DFT results

Within HSEsol, VPdS2(11-20) surface in P-6m2, No. 187 (7.7 Å thick film) is found to have an electronic DOS in a window of about ±0.2 eV centered on the Fermi energy of 0.453 states/eV per atom. Within DFT-PBEsol, RuNi3Al4(110) surface in P4/mmm, No. 123 (8.3 Å thick film) is found to have a calculated band gap of 0.0 eV.